rhombohedral TaAgO3 (R3c, No. 161), p-type transport; HSE06 + SOC; Seebeck coefficient at 600 K (doping 1e+18 per cm³) 853 μV/K; Seebeck coefficient at 600 K (doping 1e+19 per cm³) 655 μV/K; Seebeck coefficient at 600 K (doping 1e+20 per cm³) 457 μV/K; Seebeck coefficient at 600 K (doping 1e+21 per cm³) 261 μV/K
BiBaO2I (Cmcm, No. 63), p-type transport; r2SCAN + SOC; Seebeck coefficient at 900 K (doping 1e+18 per cm³) 783 μV/K; Seebeck coefficient at 900 K (doping 1e+19 per cm³) 585 μV/K; Seebeck coefficient at 900 K (doping 1e+20 per cm³) 387 μV/K; Seebeck coefficient at 900 K (doping 1e+21 per cm³) 200 μV/K
SrZnVF6 (P312); r2SCAN+U; mean phonon frequency (Sr) 137 cm-1; mean phonon frequency (Zn) 190 cm-1; mean phonon frequency (V) 265 cm-1; mean phonon frequency (F) 272 cm-1
Ba2Ca2BiSbO (I4mm); HSE06; electronic permittivity 8.05; refractive index 2.84; birefringence 0.258; reflectance below the gap 0.229; electronic polarisability 35.8 Å³ per formula unit